| Formula | Case | Functional | Remark | Thermodynamic threshold energy at 0 K [eV] |
|---|---|---|---|---|
| gas-phase dissociative electron attachment e⁻ + CoCp(C2Me2) → Co(C2Me2)⁻ + Cp | C2Me2: 2-butyne | ωB97M-V//ωB97X-D3(BJ) | not checked against measurements; a ground state's spin is unsure | 3.64 |
| the gas-phase dissociative electron attachment e⁻ + Se(NH2)(NEt2) → Se(NH2)⁻ + NEt2 | - | CCSD(T)//ωB97X-D3(BJ) | not checked against measurements | 0.60 |
| electron-impact ionization of the gaseous tetrahydrofuran adduct of MoO2Cl2 with loss of neutral THF, giving MoO2Cl2⁺ and 2 electrons | thf: tetrahydrofuran | r²SCAN-D4//ωB97X-D3(BJ) | not checked against measurements | 11.90 |
| gas-phase dissociative ionization e⁻ + HiPr-fmd → (CH3)2CHNHCHNC(CH3)2⁺ + H + 2 e⁻ | parent molecule: N,N'-diisopropylformamidine | CCSD(T)//ωB97X-D3(BJ) | - | 8.93 |
| gas-phase ion-pair formation e⁻ + P(NEtMe)2(OH) → P(NEtMe)(OH)⁻ + NEtMe⁺ (rearranged) + e⁻ | - | PBE0-D3(BJ)//ωB97X-D3(BJ) | not checked against measurements | 7.73 |
| gas-phase dissociative ionization e⁻ + PMe2(SiMe3) → PMe(SiMe3)⁺ (rearranged) + CH3 + 2 e⁻ | - | CCSD(T)//ωB97X-D3(BJ) | not checked against measurements | 10.10 |
| gas-phase dissociative ionization e⁻ + Sc(allyl)3 → Sc(allyl)2⁺ + allyl + 2 e⁻ | - | PBE0-D3(BJ)//ωB97X-D3(BJ) | not checked against measurements | 8.12 |
| gas-phase dissociative ionization e⁻ + BMe2(CH2Ph) → BMe(CH2Ph) + CH3⁺ + 2 e⁻ | - | PBE0-D3(BJ)//ωB97X-D3(BJ) | not checked against measurements | 14.31 |
| the gas-phase ion-pair formation e⁻ + SiMe3(NHtBu) → SiMe3⁻ + NHtBu⁺ (rearranged) + e⁻ | - | CCSD(T)//ωB97X-D3(BJ) | not checked against measurements | 8.53 |
| the gas-phase dissociative electron attachment e⁻ + SeCl(OSiMe3) → Se(OSiMe3)⁻ + Cl | - | ωB97M-V//ωB97X-D3(BJ) | not checked against measurements | 0.62 |
| the gas-phase dissociative electron attachment e⁻ + AsMe2Ph → AsMePh + CH3⁻ | - | CCSD(T)//ωB97X-D3(BJ) | not checked against measurements | 2.61 |
| gas-phase dissociative electron attachment e⁻ + Nb(tBu)F4 → Nb(tBu)F3 + F⁻ | - | B2GP-PLYP-D3(BJ)//ωB97X-D3(BJ) | not checked against measurements | 2.00 |
| gas-phase dissociative electron attachment e⁻ + LaCl3(NMe3) → LaCl2(NMe3)⁻ + Cl | - | PBE0-D3(BJ)//ωB97X-D3(BJ) | not checked against measurements; a ground state's spin is unsure | 5.14 |
| the gas-phase dissociative ionization e⁻ + SbH2(OtBu) → SbH2 + OtBu⁺ (rearranged) + 2 e⁻ | - | ωB97M-V//ωB97X-D3(BJ) | not checked against measurements | 8.52 |
| gas-phase ion-pair formation e⁻ + Zr(NCO)(NMe2)3 → Zr(NMe2)3⁺ + NCO⁻ + e⁻ | - | PBE0-D3(BJ)//ωB97X-D3(BJ) | not checked against measurements | 7.11 |
| gas-phase dissociative electron attachment e⁻ + NiMe2(cod) → NiMe(cod)⁻ (rearranged) + CH3 | cod: 1,5-cyclooctadiene | B2GP-PLYP-D3(BJ)//ωB97X-D3(BJ) | not checked against measurements | 1.12 |
| the gas-phase dissociative ionization e⁻ + As(NEt2)2(OH) → As(NEt2)(OH) + NEt2⁺ (rearranged) + 2 e⁻ | - | B2GP-PLYP-D3(BJ)//ωB97X-D3(BJ) | not checked against measurements | 7.59 |
| the gas-phase dissociative ionization e⁻ + Zn(Me-amd) → Zn + Me-amd⁺ (rearranged) + 2 e⁻ | Me-amd: N,N'-dimethylacetamidinato | CCSD(T)//ωB97X-D3(BJ) | not checked against measurements | 9.64 |
| the gas-phase dissociative ionization e⁻ + Mg(OH)(dmap) → Mg(OH) + dmap⁺ (rearranged) + 2 e⁻ | dmap: 1-dimethylamino-2-propoxo | PBE0-D3(BJ)//ωB97X-D3(BJ) | not checked against measurements | 9.02 |
| gas-phase dissociative electron attachment e⁻ + SbMe2(NiPr2) → SbMe(NiPr2)⁻ + CH3 | - | B2GP-PLYP-D3(BJ)//ωB97X-D3(BJ) | not checked against measurements | 1.46 |
| the gas-phase dissociative ionization e⁻ + InMe2(SiMe3) → InMe(SiMe3)⁺ + CH3 + 2 e⁻ | - | CCSD(T)//ωB97X-D3(BJ) | not checked against measurements | 8.07 |
| gas-phase electron-impact dissociative ionization HfF4(PH3) + e⁻ → PH3⁺ + HfF4 + 2e⁻ | - | CCSD(T)//ωB97X-D3(BJ) | not checked against measurements | 10.22 |
| electron-impact ion-pair formation from the gas-phase NbCl5–pyridine adduct, giving NbCl4(py)⁺ and the Cl⁻ anion with the electron scattered | py: pyridine | ωB97M-V//ωB97X-D3(BJ) | not checked against measurements | 6.45 |
| gas-phase dissociative electron attachment e⁻ + Hf(NMe2)3(O2CH) → Hf(NMe2)2(O2CH)⁻ + NMe2 | - | r²SCAN-D4//ωB97X-D3(BJ) | not checked against measurements | 3.68 |